According to r2SCAN meta-GGA, an In atom (neighbours O at 2.04, 2.13, 2.14 and 2.15 Å; nearest metal Ga at 2.90 Å; 1.95 Å from the defect) at an O vacancy (charge +1; the missing O was bonded to 1 In, 1 Ga and 1 Zn; nearest metals Ga at 1.7 Å, In at 2.0 Å, Zn at 2.3 Å, In at 3.2 Å and Zn at 3.4 Å) in amorphous In-Ga-Zn oxide (In:Ga:Zn = 4:2:3) (remark: not checked against measurements; a learned potential made the glass; this method's Ga and In couplings were 30 to 70% too small in two measured radicals; the isotropic part lacks core polarization; this form is never the stable one in HSE06) has an isotropic ¹¹⁵In hyperfine coupling of 683 MHz, a principal ¹¹⁵In hyperfine value (smallest in size) of 633 MHz, a principal ¹¹⁵In hyperfine value (middle in size) of 636 MHz and a principal ¹¹⁵In hyperfine value (largest in size) of 778 MHz.

At the HSE06 on r2SCAN geometries level, an O atom (bonded to 1 In, 1 Ga and 1 Zn at 1.88 to 2.07 Å) in amorphous oxide with a metal composition of In:Ga:Zn = 2:2:1 (defect-free, melt-quenched sample 3) (remark: such values missed their lab check; a learned potential made the glass) shows a quadrupole coupling C_Q of ¹⁷O of 5.90 MHz.

According to r2SCAN+rVV10, a single W atom on free-standing graphene with a one-ring six-atom hole (at its adsorption site) (remark: this method missed its lab check) has a distance from the sheet's mid-plane of 0.00 Å.

According to r2SCAN+rVV10, polar orthorhombic (Pca21) HfO2 ((101) film at -3% biaxial strain) has a volume per cation site of 31.99 Å³, a mean polar displacement of the anions from their fluorite sites of 0.304 Å and a mean in-plane stress (positive if tensile) of -13.6 GPa.

At the ωB97M-V//ωB97X-D3(BJ) level, the gas-phase dissociation ZrCpH⁺ → ZrH + Cp⁺ (remark: not checked against measurements; a ground state's spin is unsure) shows a dissociation energy at 0 K of 7.11 eV.

At the optB88-vdW//rev-vdW-DF2 level, the reaction CH2C(O)O* + O* → CHC(O)O* + OH* on Rh(211) (remark: not checked against measurements) shows a reaction energy (each species adsorbed separately) of 0.02 eV.

According to B2GP-PLYP-D3(BJ)//ωB97X-D3(BJ), the gas-phase dissociative electron attachment e⁻ + MeCp → C5H4⁻ (SMILES [C]1C=CC=C1) + CH3 (parent molecule: methylcyclopentadienyl radical) (remark: not checked against measurements) has a thermochemical threshold energy at 0 K of 2.68 eV.

According to HSE06-D3(BJ)//r2SCAN+rVV10 with a ωB97M-V cluster correction, the etch step Cl2(g) → 2 Cl (together on the site's own Si), with the surface's Ge-Si (the named bond) and Si-Cl parted (the first reaction of Cl2 near the Si-Ge back bond of (*Ge)(*Si)SiCl2; once the site has reacted with 1 Cl2) on Si$_{0.5}$Ge$_{0.5}$(100) 2×1 with a single Cl bonded to each dimer atom (1.22 nm² surface cell) (remark: r2SCAN+rVV10 missed its lab check on barriers; a higher saddle may lie on the way; another bond may react more easily; includes the strain of a crowded layer; one random arrangement of the alloy) has an activation barrier (from the adsorbed state) of 1.18 eV, a transition-state energy (relative to the separated reactants) of 0.97 eV, a reverse barrier of 3.30 eV and an overall barrier (largest rise from any state to a later one) of 1.18 eV.